r²SCAN run on tetragonal HfZrIr2Co2In2 (P-4m2, #115), -1.6% biaxial strain in the (001) plane finished: mean atomic volume = 16.2 Å³/atom